Calculated properties

aqueous Si-N bond cleavage of Si(NH2)2-NH in the Si(NH2)2NH(SiH2NH) ring (silicon nitride cluster model) by HF with H3O⁺, 3 further explicit waters, etchant at 1 mol/L, its parts already together, associative path by B3LYP-D4/C-PCM (remark: this method missed its lab check; ωB97M-V's Si-N barriers are far below those from measured etch rates) → G(top) − G(bottom) at 25 °C for the two points that set the ωB97M-V barrier 5.3 kJ mol⁻¹
Al(hfac)Cl2 adsorbed on Al/Cu-terminated η2-CuAl(001) (axes b < c < a), hfac: hexafluoroacetylacetonate by r2SCAN+rVV10//rev-vdW-DF2 (remark: the same calculation in rev-vdW-DF2 missed its lab check on binding energies) → harmonic ΔG_ads at 200 °C, 10 Pa -1.87 eV, harmonic ΔG_ads at 300 °C, 10 Pa -1.56 eV, harmonic ΔG_ads at 400 °C, 10 Pa -1.26 eV
monoclinic HfO2 (P21/c), Li at an interstitial site next to a N substitutional on O, charge -1, spin 1/2, on the O site with 4 Hf at a mean 2.20 Å, about C1 symmetry, nucleus: Hf with 6 O at 2.07 to 2.30 Å, 1 N at 2.16 Å and 1 Li at 2.68 Å, 3.34 Å from the atom with the most spin by HSE06 (remark: hardly checked against measurements for such a metal; this charge is never the stable one; the orbital term is left out, and may be large; the isotropic part lacks core polarization) → Hf-177 isotropic HFCC -10.0 MHz, ¹⁷⁷Hf anisotropic hyperfine parameter b (A∥ = a + 2b) 4.76 MHz
substitutional As on the Ga site near the interface of Al2O3 on cation-terminated In0.5Ga0.5As(001), 9.3 Å into the In0.5Ga0.5As from interface 2, the lower cation-terminated (001) face of In0.5Ga0.5As against Al2O3 by HISS (remark: one site in one model; shallow levels aren't counted) → equilibrium trap charge state with the Fermi level at E_v of In0.5Ga0.5As 2 e, stable charge state at the CBM of In0.5Ga0.5As 0.00 e
gas-phase protolysis Pt(MeCp)(CH3)I2 + HI → Pt(MeCp)I3 + CH4 by ωB97X-D3(BJ) → length of the newly formed Pt–I bond in the first product 2.58 Å, Mayer bond order of the first product's new platinum–iodine bond 0.83, q_Hirshfeld(Pt) in product 1 0.37 e, length of the new hydrogen–carbon bond in the second reaction product 1.10 Å, MBO(H–C) for the new bond in the second product 1.00
bilayer of WSiGeN4 (N-Si-N-W-N-Ge-N from the bottom) on WSiGeN4 (N-Ge-N-W-N-Si-N from the bottom) in AbBcBbA AbBcBbA stacking, sites lettered from the bottom, anions in capitals by optB86b-vdW (remark: not checked against measurements) → ΔE relative to AbBcBbA BcCaCcB stacking 65.58 meV per unit cell, interlayer distance between facing atomic planes 3.496 Å
regular O atom (as a self-trapping site) near the interface of amorphous HfO2 on amorphous In3GaZn2O8, 4.3 Å into the amorphous In3GaZn2O8 from interface 2, at a site bonded to 3 In, Fermi level at the VBM of amorphous In3GaZn2O8 by HISS (remark: one site in one model; not checked against measurements) → energy to form charge state 0 from the neutral as-built site 0.00 eV
wurtzite CdSe, Ni substitutional on Cd, in the growth that favours it most, with chemical potentials relative to the elements of 0 eV for Ni and -0.7 eV for Cd by r2SCAN+rVV10 with HSE06 band edges (remark: not checked against measurements) → formation energy E_f of the defect with charge +1 for a Fermi level at the top of the valence band 0.48 eV, formation energy E_f of the defect with charge 0 for a Fermi level at the top of the valence band 0.73 eV, formation energy E_f of the defect with charge -1 for a Fermi level at the top of the valence band 2.46 eV, formation energy with the Fermi level at midgap 0.73 eV
reactant complex of the gas-phase abstraction Ti(CH3CH(CH3)O)4 + CH3 → Ti(CH3CH(CH3)O)3(CH3C(CH3)O) + CH4, doublet by r2SCAN-D4//ωB97X-D3(BJ) (remark: not checked against measurements) → relative enthalpy ΔH at 298 K (isolated reactants taken as zero) -4.9 kJ mol⁻¹
ordered Mg0.125Zn0.875Se (F-43m), Ir substitutional on Mg, an ordered alloy, with the pure elements as reservoirs by rev-vdW-DF2 with HSE06 band edges (remark: not checked against measurements) → formation energy with the Fermi level at midgap 4.83 eV, equilibrium charge state for a mid-gap Fermi level 0.00 e
Si28B6P4O75 model of BPSG with three B and two P for every 14 Si, reaction P-O + CH3OH → P-OCH3 + H-O of one molecule with one P-O bond, at one 1.57 Å bond picked as typical, with the attacked P bonded to 4 O, and the leaving O to 1 P and 1 Si at an angle of 163° to the bond by r2SCAN+rVV10 (remark: this method missed its lab check on reaction energies; the glass is a bond-switching model) → Gibbs energy of reaction Δ_rG (25 °C, all partial pressures 1 bar) 0.64 eV, Gibbs energy of reaction Δ_rG (400 °C, all partial pressures 1 bar) 1.36 eV, Gibbs energy of reaction Δ_rG (900 °C, all partial pressures 1 bar) 2.27 eV
beta-Ga2O3, Ge substitutional on Ga next to a Fe substitutional on Ga, charge 0, spin 2, on the Ga site with 4 O at a mean 1.84 Å and the Ga site with 6 O at a mean 2.00 Å, about C1 symmetry by DD-PBE0 on HSE06 geometries → total spin population on the Fe atoms 3.71 electrons, total spin population on the Ga atoms 0.02 electrons, total spin population on the Ge atoms 0.00 electrons, total spin population on the O atoms 0.27 electrons